Relaxed structures from a DFT study of these cases:
- a 2-atom Co cluster on bare monoclinic ZrO2(-111)
- a single Co adatom on bare monoclinic ZrO2(-111)
- a 3-atom Co cluster on bare monoclinic ZrO2(-111)
- a 4-atom Co cluster on bare monoclinic ZrO2(-111)
- a 5-atom Co cluster on bare monoclinic ZrO2(-111)
- a 6-atom Co cluster on bare monoclinic ZrO2(-111)

They can include metastable forms and reference structures, such as a clean host or a free molecule. Learned potentials proposed many of the starting structures, and made any amorphous part.

A slab (Co4O72Zr36, net moment 6 μB), relaxed in r2SCAN+rVV10 with the first 36 atoms held:
112
Lattice="11.9703 0 0 -4.9808 11.1149 0 0 0 27.3" pbc="T T F"
O 8.003 3.232 2
O 2.352 6.937 2
O -3.298 10.642 2
O 10.682 0.442 2.446
O 5.032 4.147 2.446
O -0.619 7.852 2.446
O 4.436 0.532 2.537
O -1.214 4.237 2.537
O 5.106 7.942 2.537
O 8.232 0.659 2.926
Zr 9.528 2.347 2.899
O 2.582 4.364 2.926
Zr 3.877 6.052 2.899
O -3.069 8.069 2.926
Zr -1.773 9.757 2.899
O 1.8 2.027 3.142
O 8.12 5.732 3.142
O 2.47 9.437 3.142
Zr 3.832 2.599 3.155
Zr -1.819 6.304 3.155
Zr 4.501 10.009 3.155
Zr 6.307 0.128 3.431
Zr 0.589 0.353 3.428
Zr 0.657 3.833 3.431
Zr 6.909 4.058 3.428
Zr 6.976 7.538 3.431
Zr 1.258 7.762 3.428
O 5.876 2.143 3.948
O 0.226 5.848 3.948
O 6.546 9.553 3.948
O -0.562 2.257 4.149
O 5.758 5.962 4.149
O 0.108 9.667 4.149
O 8.593 3.098 4.498
O 2.943 6.803 4.498
O -2.708 10.508 4.498
O 3.781 2.954 5.14
O -1.876 6.66 5.145
O 4.434 10.373 5.127
O 6.693 0.223 5.513
O 1.045 3.921 5.51
O 7.356 7.59 5.515
O 0.235 0.317 5.729
O 6.579 4.019 5.737
O 0.912 7.712 5.742
Zr 5.548 2.067 6.049
Zr -0.114 5.775 6.053
Zr 6.206 9.482 6.058
O 4.261 0.476 6.217
O -1.401 4.175 6.185
O 4.925 7.871 6.242
Zr -0.278 2.29 6.291
Zr 6.044 5.992 6.299
Zr 0.397 9.71 6.307
Zr 8.627 3.616 6.518
Zr 2.956 7.316 6.511
Zr -2.686 10.999 6.5
O 9.749 1.74 6.635
O 4.071 5.432 6.571
O -1.545 9.124 6.598
Zr 2.805 3.846 6.742
Zr 8.455 0.124 6.761
Zr -2.847 7.55 6.766
O 1.794 1.886 7.053
O 8.102 5.601 7.128
O 2.433 9.308 7.08
O -3.986 9.39 7.208
O 7.305 1.998 7.308
O 1.634 5.676 7.308
O 5.165 10.336 7.624
O 4.6 2.991 7.664
O -1.072 6.627 7.694
O -0.191 2.89 8.317
O 0.381 10.174 8.348
O 6.008 6.346 8.359
O 3.22 7.323 8.642
O -2.34 11.054 8.647
O 8.938 3.648 8.676
O 8.105 0.057 8.885
O 2.481 3.754 8.854
O -3.155 7.493 8.874
O 0.115 0.207 9.273
Zr 1.534 1.799 9.282
Zr 7.699 2.084 9.388
Zr 7.777 5.572 9.395
Zr 2.01 5.742 9.388
Zr 2.05 9.256 9.396
Zr -3.651 9.526 9.394
Zr 4.552 3.337 9.642
O 6.325 8.885 9.577
Zr -1.128 6.965 9.684
O 0.889 7.539 9.704
Zr 5.13 10.682 9.655
O 6.599 3.921 9.806
O 5.775 1.565 9.854
Zr -1.172 3.466 9.919
Zr 5.016 7.248 9.862
O 0.138 5.159 10.005
Zr -0.53 11.012 9.965
O 9.543 1.678 10.29
O 3.365 1.824 10.333
O 3.895 5.388 10.296
O -2.339 5.434 10.381
O -1.599 8.999 10.387
O 3.939 9.103 10.358
O 0.295 2.316 10.844
O 1.024 10.117 10.834
O 6.729 6.613 10.878
Co 0.476 0.288 11.305
Co 7.089 8.452 11.481
Co -2.772 9.678 11.726
Co -4.45 9.999 13.155

A slab (Co4O72Zr36, net moment 6 μB), relaxed in r2SCAN+rVV10 with the first 36 atoms held:
112
Lattice="11.9703 0 0 -4.9808 11.1149 0 0 0 27.3" pbc="T T F"
O 8.003 3.232 2
O 2.352 6.937 2
O -3.298 10.642 2
O 10.682 0.442 2.446
O 5.032 4.147 2.446
O -0.619 7.852 2.446
O 4.436 0.532 2.537
O -1.214 4.237 2.537
O 5.106 7.942 2.537
O 8.232 0.659 2.926
Zr 9.528 2.347 2.899
O 2.582 4.364 2.926
Zr 3.877 6.052 2.899
O -3.069 8.069 2.926
Zr -1.773 9.757 2.899
O 1.8 2.027 3.142
O 8.12 5.732 3.142
O 2.47 9.437 3.142
Zr 3.832 2.599 3.155
Zr -1.819 6.304 3.155
Zr 4.501 10.009 3.155
Zr 6.307 0.128 3.431
Zr 0.589 0.353 3.428
Zr 0.657 3.833 3.431
Zr 6.909 4.058 3.428
Zr 6.976 7.538 3.431
Zr 1.258 7.762 3.428
O 5.876 2.143 3.948
O 0.226 5.848 3.948
O 6.546 9.553 3.948
O -0.562 2.257 4.149
O 5.758 5.962 4.149
O 0.108 9.667 4.149
O 8.593 3.098 4.498
O 2.943 6.803 4.498
O -2.708 10.508 4.498
O 3.782 2.955 5.137
O -1.875 6.669 5.144
O 4.436 10.376 5.131
O 6.699 0.218 5.513
O 1.045 3.922 5.509
O 7.356 7.595 5.514
O 0.235 0.316 5.73
O 6.577 4.016 5.737
O 0.914 7.716 5.738
Zr 5.548 2.061 6.048
Zr -0.119 5.781 6.053
Zr 6.21 9.482 6.067
O 4.26 0.475 6.213
O -1.403 4.178 6.177
O 4.921 7.874 6.228
Zr -0.278 2.291 6.285
Zr 6.043 5.996 6.291
Zr 0.4 9.712 6.302
Zr 8.626 3.61 6.505
Zr 2.958 7.319 6.51
Zr -2.691 10.992 6.507
O 9.75 1.738 6.631
O 4.074 5.433 6.576
O -1.542 9.128 6.596
Zr 2.806 3.848 6.734
Zr 8.466 0.116 6.768
Zr -2.849 7.565 6.768
O 1.794 1.884 7.049
O 8.107 5.6 7.108
O 2.434 9.306 7.086
O -3.989 9.392 7.218
O 7.308 1.989 7.305
O 1.635 5.682 7.301
O 5.175 10.329 7.648
O 4.589 2.973 7.66
O -1.073 6.635 7.695
O -0.192 2.9 8.302
O 6.032 6.395 8.336
O 0.39 10.199 8.34
O 3.234 7.322 8.647
O 8.938 3.659 8.662
O -2.355 11.059 8.653
O 2.476 3.754 8.843
O 8.114 0.054 8.896
O -3.15 7.498 8.871
O 0.111 0.222 9.32
Zr 1.535 1.808 9.26
Zr 7.795 5.54 9.334
Zr 7.694 2.076 9.38
Zr 2.008 5.745 9.378
Zr 2.061 9.259 9.398
Zr -3.662 9.526 9.461
Zr 4.549 3.331 9.635
O 6.588 3.904 9.719
Zr -1.136 7.001 9.683
O 0.885 7.553 9.675
O 6.331 8.875 9.654
Zr 5.135 10.688 9.695
O 5.78 1.56 9.881
Zr -1.183 3.514 9.891
Zr 5.022 7.242 9.859
O 0.133 5.189 9.989
Zr -0.531 10.996 9.951
O 9.549 1.704 10.28
O 3.358 1.811 10.326
O 3.893 5.374 10.282
O -2.335 5.441 10.359
O -1.621 9.049 10.414
O 3.933 9.101 10.371
O 0.325 2.433 10.834
O 1.028 10.118 10.83
O 6.696 6.428 10.856
Co 0.377 0.557 11.374
Co 7.211 8.097 11.518
Co -2.956 9.706 11.755
Co 6.947 9.931 12.724

A slab (Co4O72Zr36, net moment 8 μB), relaxed in r2SCAN+rVV10 with the first 36 atoms held:
112
Lattice="11.9703 0 0 -4.9808 11.1149 0 0 0 27.3" pbc="T T F"
O 8.003 3.232 2
O 2.352 6.937 2
O -3.298 10.642 2
O 10.682 0.442 2.446
O 5.032 4.147 2.446
O -0.619 7.852 2.446
O 4.436 0.532 2.537
O -1.214 4.237 2.537
O 5.106 7.942 2.537
O 8.232 0.659 2.926
Zr 9.528 2.347 2.899
O 2.582 4.364 2.926
Zr 3.877 6.052 2.899
O -3.069 8.069 2.926
Zr -1.773 9.757 2.899
O 1.8 2.027 3.142
O 8.12 5.732 3.142
O 2.47 9.437 3.142
Zr 3.832 2.599 3.155
Zr -1.819 6.304 3.155
Zr 4.501 10.009 3.155
Zr 6.307 0.128 3.431
Zr 0.589 0.353 3.428
Zr 0.657 3.833 3.431
Zr 6.909 4.058 3.428
Zr 6.976 7.538 3.431
Zr 1.258 7.762 3.428
O 5.876 2.143 3.948
O 0.226 5.848 3.948
O 6.546 9.553 3.948
O -0.562 2.257 4.149
O 5.758 5.962 4.149
O 0.108 9.667 4.149
O 8.593 3.098 4.498
O 2.943 6.803 4.498
O -2.708 10.508 4.498
O 3.77 2.964 5.13
O -1.874 6.642 5.139
O 4.439 10.371 5.141
O 6.693 0.207 5.52
O 1.039 3.92 5.514
O 7.364 7.62 5.508
O 0.244 0.304 5.74
O 6.562 4.012 5.734
O 0.919 7.713 5.738
Zr 6.202 9.482 6.04
Zr 5.542 2.077 6.072
Zr -0.105 5.764 6.052
O 4.257 0.465 6.217
O 4.916 7.882 6.183
Zr -0.273 2.292 6.312
O -1.388 4.173 6.256
Zr 6.035 5.99 6.282
Zr 0.398 9.7 6.286
Zr 8.615 3.572 6.523
Zr 2.969 7.321 6.507
Zr -2.683 11.023 6.509
O 9.742 1.716 6.588
O 4.092 5.44 6.618
O -1.571 9.129 6.569
Zr -2.843 7.552 6.73
Zr 8.437 0.149 6.783
Zr 2.811 3.822 6.761
O 1.776 1.894 7.078
O 8.115 5.578 7.065
O 2.454 9.308 7.088
O 7.311 1.998 7.289
O 1.648 5.683 7.309
O -4.009 9.389 7.294
O 4.505 2.93 7.635
O -1.067 6.675 7.668
O 5.231 10.338 7.667
O 6.114 6.577 8.292
O 0.373 10.105 8.318
O -0.291 2.687 8.357
O 3.262 7.338 8.648
O -2.401 11.033 8.643
O 8.949 3.649 8.718
O -3.172 7.457 8.832
O 8.107 0.086 8.886
O 2.45 3.747 8.896
O 6.442 3.937 9.327
Zr 7.82 5.55 9.26
Zr 1.411 1.806 9.379
Zr 2.039 5.772 9.378
Zr 2.097 9.28 9.381
Zr -3.61 9.46 9.37
Zr 7.637 2.115 9.504
O 5.697 1.503 9.627
Zr -1.104 7.075 9.641
Zr 5.21 10.637 9.646
O 0.246 0.113 9.716
Zr 4.449 3.251 9.686
O 0.925 7.582 9.728
O 0.086 5.258 9.864
Zr 5.091 7.251 9.861
O 6.458 8.873 9.918
Zr -0.534 10.967 9.893
Zr -1.138 3.592 9.992
O 9.695 1.448 10.347
O 3.901 5.401 10.278
O -1.742 9.064 10.274
O 3.288 1.684 10.386
O 3.986 9.115 10.353
O -2.351 5.628 10.485
O 0.392 2.68 10.834
O 6.605 6.259 10.83
O 1.027 10.141 10.804
Co 6.444 4.405 11.326
Co 8.957 2.266 11.85
Co 8.763 4.419 11.797
Co 6.869 2.655 12.597

A slab (Co4O72Zr36, net moment 8 μB), relaxed in r2SCAN+rVV10 with the first 36 atoms held:
112
Lattice="11.9703 0 0 -4.9808 11.1149 0 0 0 27.3" pbc="T T F"
O 8.003 3.232 2
O 2.352 6.937 2
O -3.298 10.642 2
O 10.682 0.442 2.446
O 5.032 4.147 2.446
O -0.619 7.852 2.446
O 4.436 0.532 2.537
O -1.214 4.237 2.537
O 5.106 7.942 2.537
O 8.232 0.659 2.926
Zr 9.528 2.347 2.899
O 2.582 4.364 2.926
Zr 3.877 6.052 2.899
O -3.069 8.069 2.926
Zr -1.773 9.757 2.899
O 1.8 2.027 3.142
O 8.12 5.732 3.142
O 2.47 9.437 3.142
Zr 3.832 2.599 3.155
Zr -1.819 6.304 3.155
Zr 4.501 10.009 3.155
Zr 6.307 0.128 3.431
Zr 0.589 0.353 3.428
Zr 0.657 3.833 3.431
Zr 6.909 4.058 3.428
Zr 6.976 7.538 3.431
Zr 1.258 7.762 3.428
O 5.876 2.143 3.948
O 0.226 5.848 3.948
O 6.546 9.553 3.948
O -0.562 2.257 4.149
O 5.758 5.962 4.149
O 0.108 9.667 4.149
O 8.593 3.098 4.498
O 2.943 6.803 4.498
O -2.708 10.508 4.498
O 3.784 2.967 5.135
O -1.871 6.68 5.146
O 4.44 10.386 5.125
O 6.695 0.217 5.511
O 1.046 3.928 5.51
O 7.364 7.602 5.512
O 0.239 0.315 5.733
O 6.574 4.019 5.738
O 0.914 7.718 5.739
Zr 5.543 2.064 6.047
Zr -0.118 5.784 6.055
Zr 6.213 9.484 6.067
O 4.253 0.475 6.202
O -1.405 4.181 6.16
O 4.919 7.873 6.19
Zr -0.277 2.294 6.287
Zr 6.042 6.006 6.286
Zr 0.401 9.713 6.299
Zr 8.628 3.61 6.498
Zr 2.965 7.325 6.511
Zr -2.692 10.994 6.513
O 9.755 1.736 6.646
O 4.085 5.437 6.599
O -1.54 9.133 6.613
Zr 2.806 3.854 6.735
Zr 8.464 0.113 6.759
Zr -2.848 7.57 6.776
O 1.799 1.892 7.043
O 8.109 5.607 7.092
O 2.438 9.306 7.082
O -3.99 9.386 7.241
O 7.306 1.99 7.293
O 1.642 5.696 7.304
O 5.158 10.296 7.633
O 4.574 2.954 7.662
O -1.082 6.627 7.703
O -0.182 2.95 8.289
O 6.061 6.475 8.328
O 0.423 10.242 8.329
O 8.938 3.673 8.643
O 3.268 7.338 8.658
O -2.345 11.06 8.663
O 2.48 3.77 8.843
O 8.109 0.071 8.888
O -3.15 7.503 8.891
O 0.13 0.259 9.188
Zr 1.52 1.823 9.244
Zr 7.817 5.529 9.288
Zr 7.687 2.09 9.363
Zr 2.02 5.766 9.379
Zr 2.097 9.271 9.4
Zr -3.641 9.541 9.469
Zr 4.535 3.338 9.637
O 6.573 3.912 9.632
O 0.895 7.575 9.643
Zr -1.128 7.01 9.693
O 6.347 8.925 9.722
Zr 5.152 10.762 9.671
O 5.785 1.582 9.917
Zr -1.169 3.529 9.896
Zr 5.062 7.252 9.886
Zr -0.502 11.007 9.935
O 0.145 5.219 10.015
O 9.55 1.734 10.258
O 3.345 1.808 10.329
O 3.902 5.382 10.282
O -2.337 5.433 10.356
O -1.584 9.075 10.372
O 3.964 9.13 10.383
O 0.309 2.438 10.826
O 6.684 6.339 10.844
O 1.042 10.116 10.825
Co 0.467 0.502 11.386
Co 6.789 9.466 11.649
Co -2.904 9.382 11.868
Co 7.638 7.403 12.044

A slab (Co4O72Zr36, net moment 8 μB), relaxed in r2SCAN+rVV10 with the first 36 atoms held:
112
Lattice="11.9703 0 0 -4.9808 11.1149 0 0 0 27.3" pbc="T T F"
O 8.003 3.232 2
O 2.352 6.937 2
O -3.298 10.642 2
O 10.682 0.442 2.446
O 5.032 4.147 2.446
O -0.619 7.852 2.446
O 4.436 0.532 2.537
O -1.214 4.237 2.537
O 5.106 7.942 2.537
O 8.232 0.659 2.926
Zr 9.528 2.347 2.899
O 2.582 4.364 2.926
Zr 3.877 6.052 2.899
O -3.069 8.069 2.926
Zr -1.773 9.757 2.899
O 1.8 2.027 3.142
O 8.12 5.732 3.142
O 2.47 9.437 3.142
Zr 3.832 2.599 3.155
Zr -1.819 6.304 3.155
Zr 4.501 10.009 3.155
Zr 6.307 0.128 3.431
Zr 0.589 0.353 3.428
Zr 0.657 3.833 3.431
Zr 6.909 4.058 3.428
Zr 6.976 7.538 3.431
Zr 1.258 7.762 3.428
O 5.876 2.143 3.948
O 0.226 5.848 3.948
O 6.546 9.553 3.948
O -0.562 2.257 4.149
O 5.758 5.962 4.149
O 0.108 9.667 4.149
O 8.593 3.098 4.498
O 2.943 6.803 4.498
O -2.708 10.508 4.498
O 3.767 2.948 5.129
O -1.882 6.634 5.144
O 4.438 10.351 5.139
O 6.688 0.192 5.516
O 1.036 3.924 5.512
O 7.362 7.615 5.512
O 0.242 0.297 5.739
O 6.559 4.018 5.728
O 0.921 7.716 5.733
Zr 6.212 9.475 6.044
Zr 5.549 2.072 6.056
Zr -0.111 5.77 6.052
O 4.925 7.878 6.225
O 4.268 0.463 6.266
Zr -0.274 2.288 6.316
O -1.385 4.175 6.263
Zr 6.043 5.988 6.297
Zr 0.392 9.69 6.298
Zr 8.615 3.597 6.527
Zr 2.969 7.313 6.513
Zr -2.687 11.01 6.503
O 9.738 1.719 6.586
O 4.08 5.442 6.599
O -1.58 9.125 6.556
Zr 2.796 3.834 6.744
Zr 8.451 0.142 6.757
Zr -2.852 7.53 6.753
O 1.79 1.888 7.059
O 8.097 5.584 7.087
O 2.449 9.299 7.111
O 7.311 1.998 7.245
O 1.641 5.693 7.306
O -4.008 9.378 7.299
O 4.538 2.986 7.623
O -1.056 6.7 7.67
O 5.253 10.352 7.657
O 6.065 6.467 8.341
O -0.293 2.644 8.351
O 0.352 10 8.362
O -2.414 11.021 8.639
O 8.938 3.671 8.721
O 3.224 7.344 8.672
O 8.129 0.037 8.851
O 2.439 3.741 8.856
O -3.184 7.441 8.855
Zr 1.391 1.8 9.366
Zr 7.703 2.06 9.428
Zr 7.768 5.529 9.4
Zr 2.016 5.766 9.387
Zr 2.127 9.246 9.379
Zr -3.627 9.441 9.38
O 5.652 1.46 9.534
Zr 4.434 3.255 9.621
O 6.438 3.883 9.596
Zr 5.208 10.635 9.641
O 0.252 0.096 9.747
Zr -1.108 7.065 9.65
O 0.065 5.247 9.819
O 0.929 7.6 9.845
Zr 5.111 7.195 9.928
O 6.435 8.862 9.875
Zr -0.597 10.963 9.853
Zr -1.169 3.539 10.022
O 9.754 1.503 10.277
O 3.865 5.354 10.282
O -1.746 9.079 10.291
O 3.289 1.694 10.36
O 3.976 9.118 10.377
O -2.346 5.661 10.525
O 0.424 2.694 10.826
O 6.614 6.273 10.861
O 1.092 10.308 10.874
Co 6.978 3.474 11.513
Co 6.588 0.987 11.557
Co 8.783 2.151 11.846
Co 9.103 4.468 11.982

A slab (Co4O72Zr36, net moment 6 μB), relaxed in r2SCAN+rVV10 with the first 36 atoms held:
112
Lattice="11.9703 0 0 -4.9808 11.1149 0 0 0 27.3" pbc="T T F"
O 8.003 3.232 2
O 2.352 6.937 2
O -3.298 10.642 2
O 10.682 0.442 2.446
O 5.032 4.147 2.446
O -0.619 7.852 2.446
O 4.436 0.532 2.537
O -1.214 4.237 2.537
O 5.106 7.942 2.537
O 8.232 0.659 2.926
Zr 9.528 2.347 2.899
O 2.582 4.364 2.926
Zr 3.877 6.052 2.899
O -3.069 8.069 2.926
Zr -1.773 9.757 2.899
O 1.8 2.027 3.142
O 8.12 5.732 3.142
O 2.47 9.437 3.142
Zr 3.832 2.599 3.155
Zr -1.819 6.304 3.155
Zr 4.501 10.009 3.155
Zr 6.307 0.128 3.431
Zr 0.589 0.353 3.428
Zr 0.657 3.833 3.431
Zr 6.909 4.058 3.428
Zr 6.976 7.538 3.431
Zr 1.258 7.762 3.428
O 5.876 2.143 3.948
O 0.226 5.848 3.948
O 6.546 9.553 3.948
O -0.562 2.257 4.149
O 5.758 5.962 4.149
O 0.108 9.667 4.149
O 8.593 3.098 4.498
O 2.943 6.803 4.498
O -2.708 10.508 4.498
O 3.766 2.965 5.129
O -1.869 6.66 5.138
O 4.442 10.369 5.145
O 6.688 0.184 5.514
O 1.046 3.925 5.512
O 7.365 7.626 5.509
O 0.242 0.304 5.739
O 6.555 4.02 5.731
O 0.927 7.723 5.736
Zr -0.103 5.77 6.048
Zr 5.541 2.072 6.063
Zr 6.203 9.484 6.052
O 4.253 0.463 6.229
O -1.39 4.181 6.214
O 4.919 7.882 6.182
Zr -0.272 2.301 6.301
Zr 6.042 5.996 6.289
Zr 0.394 9.7 6.294
Zr 8.612 3.584 6.506
Zr 2.976 7.32 6.511
Zr -2.692 11.022 6.509
O 9.757 1.716 6.599
O 4.1 5.443 6.635
O -1.577 9.137 6.575
Zr -2.845 7.55 6.739
Zr 8.451 0.148 6.772
Zr 2.809 3.826 6.761
O 1.765 1.897 7.08
O 8.115 5.588 7.054
O 2.455 9.307 7.119
O 7.312 1.98 7.221
O 1.656 5.7 7.303
O -4.016 9.384 7.303
O 4.503 2.922 7.638
O -1.057 6.684 7.662
O 5.246 10.335 7.694
O -0.278 2.787 8.337
O 6.128 6.598 8.311
O 0.373 10.086 8.345
O -2.419 11.027 8.641
O 8.954 3.643 8.654
O 3.288 7.361 8.668
O -3.171 7.459 8.848
O 8.15 0.089 8.879
O 2.457 3.763 8.885
O 6.432 3.917 9.306
Zr 7.853 5.508 9.278
Zr 1.387 1.849 9.393
Zr 7.641 2.12 9.443
Zr 2.046 5.788 9.38
Zr 2.137 9.264 9.367
Zr -3.639 9.448 9.38
O 5.66 1.476 9.633
Zr -1.1 7.041 9.637
O 0.222 0.136 9.681
Zr 4.456 3.279 9.671
Zr 5.192 10.688 9.683
O 0.943 7.618 9.757
Zr -1.195 3.599 9.947
O 0.129 5.269 9.863
Zr 5.141 7.2 9.905
Zr -0.634 10.95 9.858
O 6.46 8.879 9.999
O 3.895 5.395 10.283
O -2.285 5.524 10.33
O -1.755 9.087 10.287
O 9.723 1.604 10.398
O 3.263 1.698 10.359
O 3.986 9.141 10.37
O 0.36 2.712 10.827
O 6.621 6.085 10.845
O 1.059 10.216 10.87
Co 6.734 4.156 11.349
Co 6.442 0.851 11.509
Co 8.492 2.237 11.731
Co 6.663 2.548 12.955

A slab (Co4O72Zr36, net moment 6 μB), relaxed in r2SCAN+rVV10 with the first 36 atoms held:
112
Lattice="11.9703 0 0 -4.9808 11.1149 0 0 0 27.3" pbc="T T F"
O 8.003 3.232 2
O 2.352 6.937 2
O -3.298 10.642 2
O 10.682 0.442 2.446
O 5.032 4.147 2.446
O -0.619 7.852 2.446
O 4.436 0.532 2.537
O -1.214 4.237 2.537
O 5.106 7.942 2.537
O 8.232 0.659 2.926
Zr 9.528 2.347 2.899
O 2.582 4.364 2.926
Zr 3.877 6.052 2.899
O -3.069 8.069 2.926
Zr -1.773 9.757 2.899
O 1.8 2.027 3.142
O 8.12 5.732 3.142
O 2.47 9.437 3.142
Zr 3.832 2.599 3.155
Zr -1.819 6.304 3.155
Zr 4.501 10.009 3.155
Zr 6.307 0.128 3.431
Zr 0.589 0.353 3.428
Zr 0.657 3.833 3.431
Zr 6.909 4.058 3.428
Zr 6.976 7.538 3.431
Zr 1.258 7.762 3.428
O 5.876 2.143 3.948
O 0.226 5.848 3.948
O 6.546 9.553 3.948
O -0.562 2.257 4.149
O 5.758 5.962 4.149
O 0.108 9.667 4.149
O 8.593 3.098 4.498
O 2.943 6.803 4.498
O -2.708 10.508 4.498
O 3.782 2.958 5.138
O -1.877 6.664 5.146
O 4.437 10.379 5.127
O 6.696 0.221 5.512
O 1.046 3.924 5.509
O 7.358 7.593 5.514
O 0.234 0.316 5.731
O 6.579 4.019 5.737
O 0.911 7.714 5.739
Zr 5.547 2.066 6.048
Zr -0.116 5.779 6.053
Zr 6.21 9.481 6.06
O 4.26 0.477 6.211
O -1.403 4.177 6.176
O 4.922 7.873 6.223
Zr -0.277 2.292 6.289
Zr 6.044 5.997 6.295
Zr 0.397 9.711 6.301
Zr 8.628 3.613 6.511
Zr 2.959 7.318 6.509
Zr -2.69 10.997 6.505
O 9.751 1.738 6.639
O 4.076 5.433 6.58
O -1.544 9.127 6.596
Zr 2.805 3.847 6.739
Zr 8.458 0.121 6.759
Zr -2.847 7.559 6.771
O 1.796 1.888 7.047
O 8.107 5.601 7.12
O 2.433 9.307 7.08
O -3.99 9.389 7.218
O 7.307 1.996 7.303
O 1.637 5.681 7.305
O 5.166 10.325 7.633
O 4.592 2.977 7.663
O -1.073 6.629 7.699
O -0.186 2.911 8.306
O 6.03 6.394 8.346
O 0.389 10.194 8.34
O 3.233 7.325 8.645
O -2.345 11.053 8.645
O 8.94 3.658 8.67
O 8.106 0.058 8.883
O 2.483 3.756 8.85
O -3.144 7.503 8.877
O 0.106 0.228 9.267
Zr 1.534 1.806 9.27
Zr 7.697 2.082 9.38
Zr 7.796 5.553 9.357
Zr 2.012 5.747 9.383
Zr 2.059 9.26 9.394
Zr -3.662 9.536 9.432
Zr 4.551 3.333 9.639
O 6.329 8.896 9.646
O 6.592 3.915 9.747
Zr -1.129 6.988 9.688
O 0.888 7.55 9.683
Zr 5.131 10.692 9.663
O 5.782 1.564 9.869
Zr -1.167 3.49 9.909
Zr 5.021 7.25 9.864
O 0.141 5.18 10.006
Zr -0.53 11.002 9.951
O 9.548 1.686 10.281
O 3.366 1.812 10.33
O 3.898 5.385 10.288
O -2.333 5.441 10.371
O -1.611 9.042 10.423
O 3.934 9.109 10.362
O 0.306 2.367 10.837
O 1.029 10.122 10.827
O 6.713 6.5 10.87
Co 0.462 0.39 11.302
Co 7.179 8.205 11.531
Co -2.896 9.674 11.741
Co 7.196 9.935 12.999

A slab (Co4O72Zr36, net moment 6 μB), relaxed in PBEsol with the first 36 atoms held:
112
Lattice="11.9703 0 0 -4.9808 11.1149 0 0 0 27.3" pbc="T T F"
O 8.003 3.232 2
O 2.352 6.937 2
O -3.298 10.642 2
O 10.682 0.442 2.446
O 5.032 4.147 2.446
O -0.619 7.852 2.446
O 4.436 0.532 2.537
O -1.214 4.237 2.537
O 5.106 7.942 2.537
O 8.232 0.659 2.926
Zr 9.528 2.347 2.899
O 2.582 4.364 2.926
Zr 3.877 6.052 2.899
O -3.069 8.069 2.926
Zr -1.773 9.757 2.899
O 1.8 2.027 3.142
O 8.12 5.732 3.142
O 2.47 9.437 3.142
Zr 3.832 2.599 3.155
Zr -1.819 6.304 3.155
Zr 4.501 10.009 3.155
Zr 6.307 0.128 3.431
Zr 0.589 0.353 3.428
Zr 0.657 3.833 3.431
Zr 6.909 4.058 3.428
Zr 6.976 7.538 3.431
Zr 1.258 7.762 3.428
O 5.876 2.143 3.948
O 0.226 5.848 3.948
O 6.546 9.553 3.948
O -0.562 2.257 4.149
O 5.758 5.962 4.149
O 0.108 9.667 4.149
O 8.593 3.098 4.498
O 2.943 6.803 4.498
O -2.708 10.508 4.498
O 3.778 2.953 5.132
O -1.872 6.66 5.139
O 4.43 10.371 5.116
O 6.687 0.217 5.502
O 1.044 3.924 5.506
O 7.354 7.593 5.504
O 0.237 0.316 5.718
O 6.573 4.018 5.726
O 0.915 7.711 5.731
Zr 5.536 2.059 6.032
Zr -0.117 5.775 6.044
Zr 6.204 9.477 6.046
O 4.256 0.471 6.21
O -1.402 4.176 6.172
O 4.919 7.87 6.215
Zr -0.275 2.292 6.276
Zr 6.044 6.003 6.287
Zr 0.402 9.709 6.29
Zr 8.622 3.608 6.489
Zr 2.959 7.315 6.51
Zr -2.698 10.99 6.501
O 9.747 1.742 6.619
O 4.08 5.432 6.582
O -1.541 9.128 6.587
Zr 8.455 0.125 6.741
Zr 2.806 3.85 6.736
Zr -2.841 7.566 6.753
O 1.794 1.884 7.038
O 8.101 5.599 7.083
O 2.434 9.302 7.071
O -3.989 9.382 7.193
O 7.303 1.994 7.275
O 1.645 5.684 7.297
O 4.577 2.965 7.645
O 5.16 10.347 7.592
O -1.07 6.633 7.683
O -0.189 2.904 8.289
O 6.048 6.425 8.338
O 0.395 10.195 8.324
O 8.932 3.666 8.636
O -2.357 11.042 8.645
O 3.253 7.331 8.658
O 2.475 3.749 8.837
O -3.146 7.479 8.842
O 8.078 0.061 8.855
O 0.124 0.222 9.229
Zr 1.534 1.794 9.244
Zr 7.676 2.086 9.34
Zr 7.819 5.517 9.278
Zr 2.023 5.75 9.368
Zr 2.074 9.249 9.38
Zr -3.663 9.505 9.408
Zr 4.537 3.321 9.615
O 6.282 8.914 9.572
Zr 5.106 10.75 9.616
O 6.574 3.902 9.656
Zr -1.134 6.985 9.673
O 0.888 7.545 9.657
O 5.776 1.563 9.878
Zr -1.172 3.495 9.878
Zr 5.058 7.243 9.891
Zr -0.517 10.986 9.925
O 0.146 5.179 9.989
O 9.527 1.713 10.228
O 3.355 1.789 10.305
O -2.322 5.417 10.326
O 3.903 5.363 10.261
O -1.623 9.053 10.387
O 3.945 9.135 10.357
O 0.275 2.347 10.819
O 6.729 6.365 10.849
O 1.025 10.1 10.804
Co 0.408 0.423 11.268
Co 6.716 9.412 11.437
Co -2.985 9.463 11.733
Co 7.719 7.567 11.806
